Computed values

formula; case; method; nearest-neighbour O_ads–Ru_surf distance [Å]; intra-adsorbate C–C bond length [Å]; C–O bond distance in the adsorbate [Å]
adsorbed CH3CH(CH3)OH on Ru(0001) with preadsorbed O at 9.8 atoms/nm²; A = 1.02 nm²; rev-vdW-DF2; 2.15; 1.52; 1.47